Calculations on a neutral Li atom interacting with a neutral Be atom in vacuum (zero of energy at infinitely separated atoms, lowest electronic state obtained) with scalar-relativistic CCSD(T) (remark: not checked against measurements) yield an interaction energy at a separation of 0.6 Å of 34.14 eV, an interaction energy at a separation of 0.7 Å of 22.26 eV, an interaction energy at a separation of 0.8 Å of 15.63 eV, an interaction energy at a separation of 0.9 Å of 11.71 eV, an interaction energy at a separation of 1 Å of 9.201 eV and an interaction energy at a separation of 1.1 Å of 7.326 eV.
With ωB97X-D3(BJ), we obtain for gaseous W(O)H⁺ (triplet, cation of: hydridooxotungsten) a Hirshfeld charge of the tungsten atom of 1.13 e, a Hirshfeld charge of the oxygen atom of -0.13 e, a Hirshfeld charge of the hydrogen atom of 0.00 e, an unpaired spin population on tungsten from Hirshfeld analysis of 2.06, an unpaired spin population on oxygen from Hirshfeld analysis of -0.07 and an unpaired spin population on hydrogen from Hirshfeld analysis of 0.01.
Calculations on an O vacancy in amorphous InGaZnO4 (168-atom sample no. 8) with r2SCAN meta-GGA (remark: a learned potential made the glass; not checked against measurements; the RPA puts such levels lower in energy; corrected for the glass's own relaxation) yield an energy separation E_C − E_T for the +2/0 transition between the lowest-energy sites of the two charge states of -0.34 eV.
Calculations on the gas-phase dissociative ionization e⁻ + MeC≡CMe → CH3CC⁺ (rearranged) + CH3 + 2 e⁻ (parent molecule: 2-butyne) with PBE0-D3(BJ)//ωB97X-D3(BJ) yield a thermochemical onset at 0 K of 14.06 eV.
With HSE06-D3//r²SCAN+rVV10, we obtain for adsorbed MoO2Cl2 on a fluorinated wz-ZnO (10-10) surface carrying 11.9 F atoms per nm² (coverage 0.75 per nm², reacted: split into MoO2Cl (on F, O and Zn) and Cl (on Zn), 1 Mo-Cl bond opened) (remark: not checked against measurements; the surface is metastable, as it has a lower form; other products may be lower) a reactive adsorption energy from the gas (negative if exothermic) of -1.57 eV.
Calculations on the gas-phase reaction Mo(PF3)5 → Mo(PF3)4 + PF3 with a collision-limit estimate on CCSD(T)//PBE0-D3(BJ) (remark: not checked against measurements) yield an upper bound on log10(k∞/s⁻¹) at 200 °C of 0.3, an upper bound on log10(k∞/s⁻¹) at 300 °C of 3.5 and an upper bound on log10(k∞/s⁻¹) at 400 °C of 5.7.
With rev-vdW-DF2//r²SCAN+rVV10, we obtain for the reaction SiHCl3(g) → SiHCl2* + Cl* (dissociative adsorption; the two halves go to the two atoms of one dimer) at whichever two nearby dimer atoms give the lowest path (bare Ge and bare Ge) on adsorbate-free Ge(001)-(2×1) strained biaxially by −3.0% in the surface plane (lateral cell area of 2.41 nm²) (remark: not checked against measurements) a pre-reaction adsorption energy, negative when bound of -0.35 eV and an energy of reaction, from isolated reactants to product of -1.33 eV.
With ωB97M-V/C-PCM//B3LYP-D4, we obtain for the aqueous cleavage of the Sn-O bond of Sn(OH)3-OZn(OH)(H2O)2 (a cluster model of an oxide of In, Ga, Zn or Sn, such as IGZO or ITO) by H3PO4 (3 additional explicit waters, etchant concentration 1 mol/L, via initial coordination of the entering group to the metal) (remark: this method missed its lab check; the change with temperature is unreliable; the metal has fewer neighbors than in many solids, so may react far more easily than its film; the metal may hold too few waters; ωB97M-V's barriers on metals are below measured ones; forms with a further bridge, which can be much lower, were left out) a base-10 logarithm of the per-bond Eyring rate in s⁻¹ at 80 °C and an etchant concentration of 1 mol L⁻¹ of 0.5 and a base-10 logarithm of the per-bond Eyring rate in s⁻¹ at 160 °C and an etchant concentration of 1 mol L⁻¹ of 2.5.
With ωB97M-V//ωB97X-D3(BJ), we obtain for gaseous TaCl2Br3 (name: tribromodichlorotantalum) a Ta 5d AO contribution to the excess-electron MO (optimized anion) of 68 %, a Br 4p AO contribution to the excess-electron MO (optimized anion) of 18 %, a Cl 3p AO contribution to the excess-electron MO (optimized anion) of 8 %, an excess-electron MO fraction outside the free atoms' occupied AO shells (optimized anion) of 6 % and a root-mean-square orbital radius r_rms of the excess electron (relaxed anion) of 1.8 Å.
With rev-vdW-DF2, we obtain for a vacancy of Pd in free-standing monolayer PdSe2 (pentagonal) (remark: such values missed their lab check) an ε(+1/0) − E_v of -0.33 eV, an E_c − ε(+1/0) of 1.72 eV, a position of the +1/0 defect transition level relative to E_vac of -5.92 eV, an ε(0/−1) − E_v of 0.98 eV, an E_c − ε(0/−1) of 0.41 eV and a position of the 0/-1 defect transition level relative to E_vac of -4.62 eV.
Calculations on N_O in amorphous In-Zn oxide (In:Zn = 1:1) (O site whose first coordination shell was Zn at 1.93, 1.95 and 2.18 Å plus In at 2.05 Å) with HSE06 hybrid DFT (remark: a learned potential made the glass; not checked against measurements, and a related check on crystals missed; the RPA puts such levels lower in energy; one site in one model) yield an E_c − ε(+1/−1) of 0.39 eV.
Calculations on gaseous TaCl2(NH2) (name: amidodichlorotantalum) with ωB97M-V//ωB97X-D3(BJ) (remark: a ground state's spin is unsure; spin-contaminated) yield a change in cation energy upon geometry optimization from the neutral structure of -0.56 eV and an anion energy change on optimisation from the neutral molecule's geometry of -0.09 eV.
Calculations on the initial complex of RhF6 with Si2H6 on the gas-phase ligand-exchange pathway to RhHF5 + SiH3SiH2F (on the quartet potential energy surface) with PBE0-D3(BJ)//ωB97X-D3(BJ) (remark: not checked against measurements) yield a H − H(separated reactants) at 298 K of -212.5 kJ mol⁻¹.
With scalar-relativistic Hartree-Fock, we obtain for a neutral Ga atom interacting with a neutral In atom in vacuum (zero of energy at infinitely separated atoms, lowest electronic state obtained) (remark: not checked against measurements) an interaction energy at a separation of 2.2 Å of 0.716 eV and an interaction energy at a separation of 2.4 Å of 0.019 eV.
Calculations on the reaction [C5H13O2Si]* + Ru(tmm)(CO)3 → [C5H13O2Si]Ru(tmm)(CO)2* + CO (Ru(tmm)(CO)3 = tricarbonyl(trimethylenemethane)ruthenium) at a full inhibitor layer of trimethoxy(propyl)silane (bound by Si(nPr)(OMe)3 + H* → SiC5H13O2* + CH4O; 1.8 per nm²) on TiN(111) with θ(O) = 1 at the next N sites and θ(H) = 1/3 on top of the O (10 Pa gas pressure, 1.62 nm² cell) with transition-state theory on r²SCAN+rVV10 (remark: not checked against measurements; with estimated vibrations) yield a log10 of the rate coefficient for desorption of the gaseous product in s⁻¹ at 250 °C of 11.9 and a log10 of the reaction probability at 250 °C of -19.3.
Calculations on an In atom (bonded to 6 O; 3.81 Å from the defect) at an O vacancy (charge 0; the missing O was bonded to 3 In; nearest metals In at 1.9 Å, In at 1.9 Å, In at 2.0 Å, Ga at 3.5 Å and In at 3.8 Å) in amorphous InGaZnO_x (In/Ga/Zn molar ratio 3/1/1) with HSE06 on r²SCAN geometries (remark: such values missed their lab check, which had only other elements; a learned potential made the glass) yield a ¹¹⁵In NMR quadrupolar coupling parameter C_Q of -148 MHz.